First-principles data

- YCuHfS<sub>4</sub> (Imma, #74): r²SCAN + SOC (remark: The undoped crystal's own electrons and holes change the coefficient by 10 μV/K or more up to 10¹⁹ per cm³ at 600 K and up to 10²⁰ at 900 K, and the second set's often at heavier doping and lower temperature too. Those values, of which some even have their sign reversed, hang on the gap, and on giving electrons and holes the same relaxation time. r2SCAN usually makes a gap too narrow. HSE06 gives these bands a gap of 0.99 eV) undoped carriers of each sign (300 K) 3.9e+16 per cm³, undoped carriers of each sign (600 K) 1.9e+18 per cm³, undoped carriers of each sign (900 K) 1e+19 per cm³
- W<sub>3</sub>MoSe<sub>4</sub>S<sub>4</sub> (P3m1, #156): r²SCAN + SOC (remark: The undoped crystal's own electrons and holes change the coefficient by 10 μV/K or more up to 10¹⁹ per cm³ at 900 K, and the second set's often at heavier doping and lower temperature too. Those values hang on the gap, and on giving electrons and holes the same relaxation time. r2SCAN usually makes a gap too narrow. HSE06 gives these bands a gap of 0.96 eV) undoped carriers of each sign (600 K) 5.5e+16 per cm³, undoped carriers of each sign (900 K) 1.1e+18 per cm³
- marcasite-type OsTe<sub>2</sub>: r²SCAN + SOC (remark: The undoped crystal's own electrons and holes change the coefficient by 10 μV/K or more up to 10¹⁹ per cm³ at 900 K, and the second set's often at heavier doping and lower temperature too. Those values hang on the gap, and on giving electrons and holes the same relaxation time. r2SCAN usually makes a gap too narrow. HSE06 gives these bands a gap of 1.07 eV) undoped carriers of each sign (600 K) 5.6e+16 per cm³, undoped carriers of each sign (900 K) 1.4e+18 per cm³
- BiAsSe<sub>3</sub> (P2<sub>1</sub>/m, #11): r²SCAN + SOC (remark: The undoped crystal's own electrons and holes change the coefficient by 10 μV/K or more up to 10¹⁸ per cm³ at 300 K, up to 10¹⁹ at 600 K and up to 10²⁰ at 900 K, and the second set's often at heavier doping and lower temperature too. Those values hang on the gap, and on giving electrons and holes the same relaxation time. r2SCAN usually makes a gap too narrow. HSE06 gives these bands a gap of 0.30 eV) undoped carriers of each sign (300 K) 4.3e+17 per cm³, undoped carriers of each sign (600 K) 7.9e+18 per cm³, undoped carriers of each sign (900 K) 3.2e+19 per cm³